In3GaSb3P (Pm) by WC (remark: doubtful: it includes the strain energy of another functional's geometry) -> alloy formation enthalpy from the Amm2 parent compounds In$_{3}$GaSb$_{4}$ and In$_{3}$GaP$_{4}$ 39.16 meV atom⁻¹